- intermediate structure of parallel bilayer WSe2 halfway between the AbA BcB and AbA CaC configurations, ε_xx = ε_yy = +2%, atomic planes listed from the bottom, A/B/C for anions and a/b/c for cations: r2SCAN+rVV10 (remark: not checked against measurements) stacking energy relative to AbA BcB 15.73 meV per unit cell, interlayer separation measured between the facing planes of atoms 3.360 Å